Calculations on the tetragonal TiMn2Ga5 (100) surface in I4/mmm, #139 (3.8 Å slab) with PBEsol+SOC yield a surface energy of 1.68 J/m2.
Calculations on a two-dimensional (2D) nanosheet of rhombohedral H3OBr in R3m, #160 (thickness 1 layer) with HSE06+BSE yield a binding energy of the lowest direct exciton of 2.817 eV and an energy of the lowest bright exciton of 3.907 eV.
With BEEF-vdW, we obtain for hexagonal IrZnIn2 in P63/mmc, #194 a density of states within about 0.2 eV of the Fermi level of 0.227 states/eV per atom.
Calculations on Cr_V in monoclinic Nb2V2C3 in C2/m, #12 (10% Cr doping) with HSE06 yield a density of states within about 0.4 eV of the Fermi level of 0.359 states/eV per atom.
With PBEsol, we obtain for tetragonal K5PtAgO2 in P4/mmm, #123 a density of states within about 0.4 eV of the Fermi level of 0.733 states/eV per atom.
Calculations on neutral v_Al (site 1 of 4) in monoclinic In3GaAl4As8 in Pm, #6 (relative to the pure elements, supercell of 32 atoms) with PBEsol+D3(BJ) (remark: doubtful: it includes the strain energy of another functional's geometry) yield a formation energy of 3.95 eV.
With r²SCAN, we obtain for tetragonal MgScRhPt in P-42m, #111 a formation energy of -1.01 eV/atom.
Calculations on a neutral Pt vacancy (12-fold site) in CaPt5Sb in P-1 (42-atom cell) with HSE06 yield a density of states within about 0.4 eV of the Fermi level of 0.432 states/eV per atom.